Computed values

r2SCAN+rVV10 predicts that Mg(SO3F)2·2H2O [P-1] has a total magnetic moment per atom of 0.0 Bohr magnetons per atom.